DFT results

r²SCAN predicts that Fe<sub>2</sub>Ni<sub>7</sub> [P-62m, No. 189] has a states at the Fermi level per eV per atom of its element (Fe 3d) of 0.38 and a states at the Fermi level per eV per atom of its element (Ni 3d) of 0.80.
r²SCAN gives Mg<sub>5</sub>Ir [C2/m, No. 12] a states at the Fermi level per eV per atom of its element (Ir 5d) of 0.30.
r²SCAN gives Sc<sub>4</sub>Al<sub>3</sub>Si [Pmm2, No. 25] a states at the Fermi level per eV per atom of its element (Sc 3d) of 1.13, a states at the Fermi level per eV per atom of its element (Al 3p) of 0.39 and a states at the Fermi level per eV per atom of its element (Si 3p) of 0.15.
r²SCAN predicts that TaCu<sub>2</sub>Zn [P4/mmm, No. 123] has a states at the Fermi level per eV per atom of its element (Ta 5d) of 1.37, a states at the Fermi level per eV per atom of its element (Cu 3d) of 0.18 and a states at the Fermi level per eV per atom of its element (Zn 3d) of 0.009.
r²SCAN gives MnRh<sub>4</sub>Ge<sub>2</sub> [R-3m, No. 166] a states at the Fermi level per eV per atom of its element (Mn 3d) of 0.31, a states at the Fermi level per eV per atom of its element (Rh 4d) of 0.34, a states at the Fermi level per eV per atom of its element (Ge 4s) of 0.033 and a states at the Fermi level per eV per atom of its element (Ge 4p) of 0.14.
r²SCAN gives Ta<sub>5</sub>W<sub>4</sub>Au [P4/mmm, No. 123] a states at the Fermi level per eV per atom of its element (Ta 5d) of 0.83, a states at the Fermi level per eV per atom of its element (W 5d) of 0.68 and a states at the Fermi level per eV per atom of its element (Au 5d) of 0.38.
r²SCAN gives La<sub>8</sub>Rh<sub>5</sub>Cu [I-4, No. 82] a states at the Fermi level per eV per atom of its element (La 5d) of 0.28, a states at the Fermi level per eV per atom of its element (La 4f) of 0.032, a states at the Fermi level per eV per atom of its element (Rh 4d) of 0.079 and a states at the Fermi level per eV per atom of its element (Cu 3d) of 0.026.
r²SCAN gives ScAu<sub>5</sub> [C2/m, No. 12] a states at the Fermi level per eV per atom of its element (Sc 3d) of 0.73 and a states at the Fermi level per eV per atom of its element (Au 5d) of 0.091.